Crystal	Symmetry	Functional	Remark	Electron effective mass m* [m_e]
Mg₆S₅Te	Cm	vdW-DF2	-	0.25
ZrIrSb	F4̄3m	HSE06	-	0.40
In₅AlAs₃P₃	P3m1	r²SCAN	-	0.06
BaPbNb₂N₂O₄	I4mm	LAK	doubtful	0.64
ordered AlP₀.₂₅As₀.₇₅	Amm2	MGGAC	-	0.32
Al₇P₂AsSb₄	R3m	r²SCAN	-	0.17
CsNaZn2P2	P-3m1	vdW-DF3-opt2	-	0.42
LuYTa₂O₈	P2	HSE06	-	1.80
RbZnAlBr6	P312	r²SCAN	-	0.40
Ag₂SOH₂	Pmn2₁	PBEsol	doubtful	1.22
In2ZrF6	P-3m1	optB88-vdW	-	0.65
BaBe₂As₂	I4/mmm	r²SCAN	-	0.50
La₄Lu₂O₉	P3̄m1	PBEsol	doubtful	1.41
Cs₃LuBrCl₅	P1	HSE06	-	0.43
LaPdP	F4̄3m	SCAN+rVV10	-	0.49
Sn2Sb2Te5	P-3m1	mBEEF	-	0.09
ScZn₂BiO₆	R3	PBEsol	-	0.30
MgPb₂S₂Se	I4/mmm	MGGAC	-	0.32
Fr₂CaTe₂	Ibam	r²SCAN	-	0.27
Mg2CdZnO4	P3m1	PBEsol+U	-	0.25
NbRhGe	F4̄3m	MVS	-	0.22
CdGa₂Se₂	R3̄m	PBEsol	-	0.13
BaSrZr₂O₆	R3	r2SCAN+D3(BJ)	-	0.54
MgZn₅TeSSe₄	Cm	PBEsol	-	0.11
Cu₂HgIn₂S₅	Cm	HSE06	-	0.13
K2InGaS4	I-4	optB88-vdW	-	0.34
K₂CdGeSe₄	I4̄	r2SCAN+SOC	-	0.31
Mg₄InNbO₈	F4̄3m	LAK	doubtful	4.94
Pb₂Sb₂O₄BrCl	Amm2	r²SCAN	-	0.33
Y3Sc2InN6	C2/m	HSE06	doubtful	0.34
Be₂CdZnTe₄	P3m1	PBEsol	-	0.37
LaScO2Te	I4mm	SCAN+rVV10	-	1.55